DFT results

With DFT-HSE06, we obtain for V_O+NH near the interface of amorphous HfO₂ on amorphous In₂O₃ (within non-crystalline HfO₂, 2.0 Å from interface no. 1) (remark: one site in one model; a metastable level; the passivant doesn't stay bonded at the defect; the defect moves or rebonds away from this site; a nearby site is lower; a lower state of another sort isn't counted; includes a wider rearrangement of the stack; this method missed its lab check) a trap energy E_T − E_V for the +6/+5 transition, with respect to the a-In₂O₃ valence band of 1.51 eV.